AlCl₃ adsorbed on α-cristobalite SiO₂(101) with 4.9 Si-H per nm², molecular adsorption, coverage 0.61 nm⁻² / RPBE-D3//r2SCAN+rVV10 (remark: not checked against measurements) / adsorption energy (against half a free Al2Cl6 molecule) -0.22 eV
AlMe3 adsorbed on GaN(0001), with H on three in four of the top Ga atoms, molecular adsorption, coverage 0.95 nm⁻² / r2SCAN+rVV10 (remark: not checked against measurements; the slab has an unscreened polarization field; a bond of the surface opens) / adsorption energy (against half a free Al2Me6 molecule) -1.17 eV
one NO molecule on free-standing monolayer h-BN with a triangular nine-atom hole (six B and three N) whose 9 rim atoms each carry one H / r2SCAN+rVV10 (remark: r2SCAN+rVV10 missed its lab check on the few such cases measured) / adsorption energy (in its physisorption well on the way out, negative if bound) -0.241 eV / adsorption energy (in its physisorption well on the way in, negative if bound) -0.189 eV / barrier to pass through the sheet from its deepest physisorption well 0.176 eV
AlMe3 adsorbed on bare amorphous HfO2, molecular adsorption, coverage 0.84 nm⁻² / rev-vdW-DF2//r2SCAN+rVV10 (remark: not checked against measurements; one small patch, and a learned potential made the glass) / adsorption energy (against half a free Al2Me6 molecule) -1.59 eV
free-standing graphene sheet with a six-atom vacancy (one ring), O substituted at its 6 edge sites and one HCl molecule on top / rev-vdW-DF2 on r2SCAN+rVV10 geometries (remark: r2SCAN+rVV10 missed its lab check on the few such cases measured) / adsorption energy (in its physisorption well, negative if bound) -0.269 eV
AlMe2Cl adsorbed on hydroxylated α-Al2O3(0001), with 5.1 terminal OH and 5.1 bridging OH per nm², molecular adsorption, coverage 0.73 nm⁻² / r2SCAN+rVV10 (remark: not checked against measurements) / adsorption energy (against half a free [AlMe2Cl]2 molecule) -1.17 eV